Calculated properties

| formula | system | functional | remark | result |
|---|---|---|---|---|
| ZrF₄(100) in the β phase | ligand transfer F* + CH3COOH → CH3COO* + HF, which hands CH3COO to a top Zr atom (originally bonded to 6 F), 1.54 nm² slab cell | HSE06-D3(BJ)//r2SCAN+rVV10 | not checked against measurements | adsorption energy E_ads prior to reaction, with negative values for exothermic adsorption -1.62 eV; ΔE_rxn (separated reactants → adsorbed products, before desorption) -0.54 eV; reaction energy ΔE = E(separated products) − E(separated reactants), lowest-energy surface structure found -0.69 eV |
| hydroxylated α-cristobalite SiO₂(101) with 4.9 single silanols per nm² | reaction O-AlMe(OiPr)* + OH → O-Al(OH)(OiPr)* + Me (ligand's substitution by a radical; following O-H* + AlMe2(OiPr) → O-AlMe(OiPr)* + CH4; the grafted Al is bonded to one O and one OH of the surface), in-plane supercell area 1.63 nm² | RPBE//r2SCAN+rVV10 | not checked against measurements; an electron probably moves on adsorption; the surface has already gained unpaired spins | E_ads of the unreacted molecule (negative = bound) -1.59 eV |
| otherwise clean GaAs(001)-β2(2×4) surface | reaction AsH3(g) + Cl* → AsH2* + HCl(g) (exchange with a surface group; the molecule's H atom bonds to the surface group's Cl atom, and the rest of the molecule stays on the surface) at a surface Ga atom at the trench's edge, adjacent As-H group, surface supercell of 2.55 nm² | HSE06-D3(BJ)//r2SCAN+rVV10 | not checked against measurements | E_ads of the unreacted molecule (negative = bound) -0.92 eV; reaction energy after desorption of the gaseous product, relative to the separated reactants 0.33 eV; ΔE_rxn from the separated reactants to the adsorbed products, prior to desorption -0.11 eV; ΔE_des of the gaseous product 0.44 eV |
| five-coordinate site of GaF₃(01-12) | ligand transfer F* + SiCl(CH3)3 → Cl* + SiF(CH3)3, which hands Cl to a top Ga atom (originally bonded to 5 F), 2.01 nm² slab cell | RPBE//r2SCAN+rVV10 | not checked against measurements | adsorption energy E_ads prior to reaction, with negative values for exothermic adsorption 0.00 eV; ΔE_rxn (separated reactants → adsorbed products, before desorption) -0.03 eV |
| hydroxylated HfO₂(-111) of the monoclinic phase, with 2.3 terminal and 2.3 bridging OH groups per nm² | reaction O-H* + GaMe3 → O-GaMe2* + CH4 (first ligand exchange), A_cell = 1.31 nm² | RPBE//r2SCAN+rVV10 | not checked against measurements; includes a rearrangement of the surface; other bonds change too | binding energy of the reactant to the surface (negative if bound) 0.37 eV |
| AlN(10-10), with one NH2 on each top Al and one H on each top N | reaction N-AlMeCl* + H → N-AlMe* + HCl (ligand's removal by a hydrogen atom; following N-H* + AlMe2Cl → N-AlMeCl* + CH4; the grafted Al is bonded to one N and one NH2 of the surface), 0.93 nm² cell | rev-vdW-DF2//r2SCAN+rVV10 | not checked against measurements | binding energy of the reactant to the surface (negative if bound) 0.03 eV; ΔE from infinitely separated reactants to infinitely separated products 0.75 eV; energy of the adsorbed products relative to the separated reactants, prior to desorption 0.86 eV |
| (01-12) face of α-AlF₃ after addition of one AlF₃ formula unit | ligand transfer F* + TiCl4 → Cl* + TiFCl3, which hands Cl to the added Al atom (originally bonded to 5 F; already with 2 Cl in place of as many F), 1.92 nm² slab cell | RPBE//r2SCAN+rVV10 | not checked against measurements | adsorption energy E_ads prior to reaction, with negative values for exothermic adsorption 0.03 eV |
| hydroxylated hexagonal La2O3(0001), with 10.0 OH per nm² | reaction OH* + N2H4 → NHNH2* + H2O (surface group's replacement), 1.20 nm² cell | rev-vdW-DF2//r2SCAN+rVV10 | not checked against measurements | E_ads of the unreacted molecule (negative = bound) -0.75 eV; reaction energy after desorption of the gaseous product, relative to the separated reactants 0.76 eV; energy change from the separated reactants to the separated products, at the energetically preferred site found 0.58 eV; ΔE_rxn from the separated reactants to the adsorbed products, prior to desorption 0.25 eV; ΔE_des of the gaseous product 0.51 eV |
| bare Si₀.₅Ge₀.₅(001)-2×1 surface, epitaxially strained to silicon (−2.0%) | reaction BH3(g) → BH2* + H* (dissociative adsorption; BH2 goes to the Ge atom and H to the Si atom) at the two atoms of one dimer (bare Si and bare Ge), in-plane supercell area 2.36 nm² | r2SCAN+rVV10 | not checked against measurements; one random arrangement of the alloy | E_ads of the unreacted molecule (negative = bound) -1.78 eV |
| H-terminated Ge(110) | reaction GaCl3(g) + H* → GaCl2* + HCl(g) (exchange with a surface group; the two bonds swap partners) at a surface Ge atom, in-plane supercell area 1.36 nm² | RPBE//r2SCAN+rVV10 | not checked against measurements | E_ads of the unreacted molecule (negative = bound) 0.05 eV; reaction energy after desorption of the gaseous product, relative to the separated reactants 0.38 eV; ΔE_rxn from the separated reactants to the adsorbed products, prior to desorption 0.54 eV; ΔE_des of the gaseous product -0.16 eV |
| InN(000-1) surface with hydrogen adatoms | reaction Al(CH3)3(g) + H* → Al(CH3)2* + CH4(g) (exchange with a surface group; the molecule's C atom bonds to the surface group's H atom, and the rest of the molecule stays on the surface) at a surface N atom, three-quarters of the surface atoms H-terminated, A = 1.30 nm² per cell | ωB97M-V//r2SCAN+rVV10 | not checked against measurements | E_ads of the unreacted molecule (negative = bound) -2.54 eV; reaction energy after desorption of the gaseous product, relative to the separated reactants -1.19 eV; ΔE_rxn from the separated reactants to the adsorbed products, prior to desorption -1.41 eV; ΔE_des of the gaseous product 0.22 eV |
| otherwise H-covered diamond(111) | reaction H2O(g) → OH* + H* (dissociative adsorption) at two neighbouring top atoms (bare C and bare C), 0.88 nm² cell | HSE06-D3(BJ)//r2SCAN+rVV10 | not checked against measurements; a structure isn't fully relaxed; its electronic state is in doubt | E_ads of the unreacted molecule (negative = bound) -0.30 eV; reaction energy relative to the separated reactants -3.41 eV |
| adsorbate-free rutile GeO₂(110) | etch step SOCl2(g) → Cl (on 1 Ge) + SOCl (on 1 Ge and 1 O) (SOCl2 breaking its S-Cl bond), A_cell = 1.07 nm² | rev-vdW-DF2//r2SCAN+rVV10 | not checked against measurements; sensitive to the slab's thickness | adsorption energy ΔE_ads of the unreacted species (more negative = more strongly bound) -0.88 eV; reaction energy from separated reactants to product -1.41 eV |
| β-Si3N4(0001) with 6.0 NH2 and 6.0 NH per nm² | reaction N-SiH2(NEt2)* + NH2 → N-SiH2(NH2)* + NEt2 (ligand's substitution by a radical; following N-H* + SiH2(NEt2)2 → N-SiH2(NEt2)* + HNEt2; the grafted Si is bonded to one NH of the surface), 1.50 nm² cell | HSE06-D3(BJ)//r2SCAN+rVV10 with a ωB97M-V cluster correction | not checked against measurements; the surface has already gained unpaired spins | E_ads of the unreacted molecule (negative = bound) -0.29 eV |
| GaN(10-10) clean surface | reaction N2H4(g) → N2H3* + H* (dissociative adsorption; N2H3 goes to the Ga atom and H to the N atom) at two top atoms that face each other across a trough (bare Ga and bare N), in-plane supercell area 1.32 nm² | r2SCAN+rVV10 | not checked against measurements | E_ads of the unreacted molecule (negative = bound) -2.18 eV; reaction energy relative to the separated reactants -2.64 eV |
| clean GaN(10-10) | reaction NH3(g) → NH2* + H* (dissociative adsorption; NH2 goes to the Sc atom and H to the N atom) at two bonded surface atoms (bare Sc and bare N), 1.32 nm² cell | rev-vdW-DF2//r2SCAN+rVV10 | not checked against measurements | E_ads of the unreacted molecule (negative = bound) -1.47 eV; reaction energy relative to the separated reactants -1.66 eV |